At the r²SCAN+D3(BJ)-ATM+SOC level, a two-dimensional structure of Ag₂RhCl₆ in R3̄, #148 (1-layer slab) shows a formation energy per atom of -0.68 eV per atom.
According to HSE06, a silver dopant on a zinc site (Ag_Zn) in Be₂ZnTe₃ in Cc, #9 (1 out of 6) (remark: doubtful: it includes the strain energy of another functional's geometry) has a ΔE_sub of 1.79 eV.